First-principles data

In4S5Se [C2] (at 2 GPa) was studied in PW91, where its computed band gap equals 0.20 eV.
Within GGA-PBEsol, NbTaHf2N4 [P3m1] (20% unlike-species pairs, P3m1 ordering) is found to have a computed band gap of 0.00 eV.
Within SCAN, Nb2ZnSe6 [P42/mnm] is found to have a computed band gap of 0.00 eV.
Si6C5Ge [Cm] ([001] axis strained uniaxially by +1.6%) was studied in GGA-PBEsol, where its computed band gap equals 0.00 eV.
ZnMg3O4 [P4/mmm] (at 10 GPa) was studied in GGA-PBEsol, where its computed band gap equals 2.84 eV.
Within HSE06 hybrid DFT, zinc-blende silver iodide ((001) biaxial strain, ε∥ = +3%, ε⊥ = 0) is found to have a computed band gap of 2.49 eV. Experimentally, unstrained AgI (zincblende, F-43m) has a band gap of 2.8 eV.
Within PBE0, berthierite (FeSb2S4) (biaxial ε∥ = +2.4%, (001) plane) is found to have a computed band gap of 2.45 eV.
Within r2SCAN meta-GGA, Sn2GeSiO8 [Pmmm] is found to have a computed band gap of 1.75 eV.
AlGa4InSb6 [R3] was studied in GGA-PBE, where its computed band gap equals 0.00 eV.
SnSiC2 [P3m1] (at the lattice parameters of PbSiC2) was studied in PBE+D3(BJ), where its computed band gap equals 1.04 eV.
Within HSE06@PBE, Ca4PSbO [I4mm] (biaxial ε∥ = +0.8%, (001) plane) is found to have a computed band gap of 2.03 eV.
AlGaB2Sb4 [Pmm2] was studied in GGA-PBEsol, where its computed band gap equals 0.00 eV.
Within GW (G0W0 from PBEsol), tetragonal perovskite lead titanate ([100] axis strained uniaxially by +1.5%) is found to have a computed band gap of 3.86 eV.
Within r2SCAN+rVV10, MoNbS4 [P-6m2] is found to have a computed band gap of 0.00 eV.
L11 CuNi [R-3m] (biaxial ε∥ = +2%, (0001) plane) was studied in DFT-LDA, where its computed band gap equals 0.00 eV.
Within HSE06@PBE, Na2H3CO4F [P21/m] (+2% biaxial strain in the (010) plane) is found to have a computed band gap of 7.04 eV.